Simulation summary

formula  space group  case  functional  energy of formation [eV]
In2AlP3  C2221  P_Al^0, 24-atom supercell, elemental reference states  r²SCAN  3.54